OFR2 run on Hf5AlC2 [P-6m2] finished: average DOS within approximately ±0.2 eV of the Fermi level = 0.380 states/eV per atom
HSE06 run on Cu2GeSiAs4 [I-42m] finished: ΔHf = -0.04 eV/atom
r2SCAN run on In2Al2PSb3 [R3m], -3% biaxial strain in the (0001) plane, other dimensions held finished: mean nearest-neighbour (NN) spacing = 2.578 Å, minimum first-shell coordination distance d_min of Al = 2.358 Å, longest Al–neighbour distance in the first coordination sphere = 2.624 Å
r2SCAN run on LaIrP [I4_1md] finished: bulk resistivity at room temperature = 103.6 μΩ·cm
optB88-vdW run on Ag2TeI6 [P-31m] (remark: doubtful) finished: average electron effective mass = 0.46 m_e
SevenNet-0 (machine-learned potential) run on Ga5Al2As4Sb3 [R3m], -1.5% biaxial strain in the (10-10) plane finished: lowest zone-center optical phonon frequency (negative if imaginary) = 22.75 1/cm
HSE06 run on Ca2Y6Ga3Si [I4mm] finished: ΔHf = -0.39 eV/atom
r2SCAN run on Mo2Zn [P-3m1] finished: mass density = 9.431 g cm⁻³, mean nearest-neighbour (NN) spacing = 2.656 Å, a-axis lattice constant = 4.438 Å, unit-cell parameter c = 2.656 Å, average of the 14 shortest interatomic distances from the Zn site = 2.867 Å
HISS run on δ-AuSn [P63/mmc], +3% uniaxial strain along [1-100], other dimensions held (remark: without LO-TO splitting) finished: ω_max(Γ) = 156 1/cm
PBEsol run on Hf4Ta2Nb2Si3Ge [C2] (remark: doubtful: it relaxed to a cell whose proportions differ from the given one's by over 8%) finished: average DOS within approximately ±0.4 eV of the Fermi level = 0.485 states/eV per atom, maximum phonon frequency at Γ (simulation cell) = 369.1 1/cm, formation energy referenced to the Immm phases of Hf2TaNbGe2 and Hf2TaNbSi2 = -0.278 meV per atom
PBEsol run on Ru2O3 [C2/c] (remark: without LO-TO splitting) finished: ω_max(Γ) = 637 1/cm
r2SCAN run on Co4NiPd3Si4 [I-42m] finished: average DOS within approximately ±0.4 eV of the Fermi level = 0.535 states/eV per atom, spin polarisation near the Fermi level = -36.83 %, maximum atom-resolved spin moment = 1.406 Bohr magnetons
HSE06 run on VIr2Zn [P4/mmm] finished: lowest zone-center optical phonon frequency (negative if imaginary) = 73.88 1/cm
PBEsol run on BaCoSiO6 [P312] (remark: not the ground state) finished: total magnetic moment per atom = 0.32 μ_B/atom
PBEsol run on BaCu2O4 [I4_1/a] (remark: doubtful) finished: hole conductivity effective mass (directional harmonic mean) = 3.452 m_e
PBEsol run on Cd2Zn5Te7 [R3m] finished: average electron effective mass = 0.07 m_e